Calculated properties

Compound & Symmetry & System & Method & Result \\
\hline
Fr$_{3}$RbBrCl$_{3}$ & Amm2 & - & DD-r²SCANH & calculated band gap 7.18 eV \\
Hf2Zr3Se4Te6 & Cm & -4.5% uniaxial strain along [100], other dimensions held & r²SCAN+D3(BJ) & avg. NN distance r$_{NN}$ 2.727 angstrom; minimum first-shell distance around Hf 2.647 angstrom; longest Hf–neighbour distance in the first coordination sphere 2.887 angstrom \\
PbMgS2 & Pmmn & - & DFT (r2SCAN) & V/N 23.1 Å^3/atom \\
Cu2Ni3Sn2 & C2/m & - & DFT (r2SCAN) & density of states within about 0.2 eV of the Fermi energy 0.549 states/eV per atom \\